With r2SCAN+rVV10 with HSE06 band edges, we obtain for the Fm-3m KH(100)/Pmc2_1 AlInN2(100) [wurtzite (11-20)] heterointerface a VBO (KH − AlInN2) of -2.67 eV and a CBO (KH − AlInN2) of -0.68 eV.
With r2SCAN+rVV10, we obtain for P63/mmc Os(10-10) on I41/a CaWO4(101) a shortest film–substrate distance of 2.10 Å and an interfacial dipole shift of 1.97 eV.
With HSE06 with spin–orbit coupling, we obtain for the junction between InAs and AlGaSb (56.25% Al) grown on GaSb(001) a CBO (Al0.5625Ga0.4375Sb − InAs) of 1.328 eV, a VBO (InAs − Al0.5625Ga0.4375Sb) of -0.359 eV, a calculated band gap E_g of InAs of 0.263 eV and a calculated band gap E_g of Al0.5625Ga0.4375Sb of 1.232 eV.
Calculations on Pt3Sn(111)/PdCoO2(01−12) (delafossite type) with r2SCAN+rVV10 yield a separation work of 1.76 J/m2, a work of adhesion (limited to the metal's work of cohesion) of 1.76 J/m2 and an interfacial spacing d of 1.99 Å.
Calculations on P4/mbm Nb3Si2(110) on Cmc21 Al4CO4(110) with r2SCAN+rVV10 with HSE06 band edges (remark: this method failed a lab check: a barrier's change between two metals on one substrate) yield an n-type Schottky barrier height of 2.10 eV and a p-type Schottky barrier height of 3.11 eV.
Calculations on R-3m MgAl2Se4(0001) on P21/c BaO2H2(001) with r2SCAN+rVV10 yield an ideal work of separation (W_sep) of 0.25 J/m2, a shortest film–substrate distance of 3.19 Å and an interfacial dipole shift of 0.32 eV.
Calculations on Fm-3m Au(100) on P-3m1 SrZn2P2(0001) with r2SCAN+rVV10 with HSE06 band edges (remark: this method failed a lab check: a barrier's change between two metals on one substrate) yield an n-type Schottky barrier height of 0.82 eV and a p-type Schottky barrier height of 0.62 eV.
Calculations on the junction between AlGaAs (12.5% Al) and InAlP (25% In) grown on GaAs(001) with HSE06 with spin–orbit coupling yield a CBO (In0.25Al0.75P − Al0.125Ga0.875As) of -0.151 eV, a VBO (Al0.125Ga0.875As − In0.25Al0.75P) of 0.761 eV, a calculated band gap E_g of Al0.125Ga0.875As of 1.439 eV and a calculated band gap E_g of In0.25Al0.75P of 2.049 eV.
Calculations on LaRh3/6H-SiC(000-1) with r2SCAN with HSE06 band edges (remark: this method failed its lab check) yield an n-type Schottky barrier height of 1.08 eV and a p-type Schottky barrier height of 1.83 eV.
With r2SCAN+rVV10 with HSE06 band edges, we obtain for the P4/nmm WO3(001)/R-3m SrCN2(01-12) heterointerface a VBO (WO3 − SrCN2) of -1.80 eV and a CBO (WO3 − SrCN2) of -4.55 eV.
With r2SCAN+rVV10 with HSE06 band edges, we obtain for the P4_2/nmc HfO2(100)/Ima2 Ca2Al2O5(010) heterointerface a VBO (HfO2 − Ca2Al2O5) of -0.21 eV and a CBO (HfO2 − Ca2Al2O5) of 0.81 eV.
With r2SCAN+rVV10, we obtain for W(110)/N-terminated TaN(11−21) (ε-TaN structure) a separation work of 3.87 J/m2, a work of adhesion (limited to the metal's work of cohesion) of 3.87 J/m2, a Young contact angle θ_Y of 91 degrees and an interfacial spacing d of 1.18 Å.